Simulation summary

r2SCAN+U run on MgCrO₃ (space group P1̄, no. 2) finished: elastic stiffness C24 = 31.1 GPa, elastic stiffness C25 = -7.1 GPa, elastic stiffness C26 = 3.5 GPa, elastic stiffness C34 = 8.7 GPa, elastic stiffness C35 = 1.4 GPa, elastic stiffness C36 = -1.4 GPa
r²SCAN run on YNi₄Cu (space group Cmmm, no. 65) finished: elastic stiffness C11 = 235 GPa, elastic stiffness C12 = 111 GPa, elastic stiffness C13 = 112 GPa, elastic stiffness C22 = 240 GPa, elastic stiffness C23 = 90.3 GPa, elastic stiffness C33 = 294 GPa
r2SCAN+rVV10 run on Y6Ge2SiSe3 (space group C2/m) finished: elastic stiffness C44 = 69.3 GPa, elastic stiffness C55 = 42.3 GPa, elastic stiffness C66 = 37.6 GPa, elastic stiffness C15 = 12.9 GPa, elastic stiffness C25 = -5.9 GPa, elastic stiffness C35 = -8.9 GPa
r²SCAN run on Zr₃Ti₃Au₂ (space group Pmm2, no. 25) finished: elastic stiffness C44 = 55.1 GPa, elastic stiffness C55 = 52.0 GPa, elastic stiffness C66 = 54.6 GPa